Simulation summary

We ran RPBE//rev-vdW-DF2 on the reaction CH3CH2I* → CH3CHI* + H* on Rh(111) precovered with 6.0 Cl per nm² (1.01 nm² cell) and found that its activation barrier relative to the adsorbed reactant is 1.46 eV and its Ea,rev (from separately adsorbed products) is 0.61 eV.

When the reaction Ir(MeCp)(chd)* → Ir(cyclo[C(CH2)CHCHCHCH])(chd)* + H* on Ir(100) (chd: 1,3-cyclohexadiene) is calculated with RPBE//rev-vdW-DF2 (remark: an adsorbate's ring lies on the surface, and has nearly left its metal), the activation barrier relative to the adsorbed reactant is 0.91 eV.

When the surface reaction CH3OH* → CH2OH* + H* on the (0001) face of ruthenium at an initial methylcyclopentadienyl (MeCp) coverage of 1.9 nm⁻² (surface cell area 1.59 nm²) is calculated with optB88-vdW//rev-vdW-DF2 (remark: the same calculation in rev-vdW-DF2 missed its lab check on clean surfaces' barriers), the activation barrier relative to the adsorbed reactant is 0.75 eV and the Ea,rev (from separately adsorbed products) is 1.00 eV.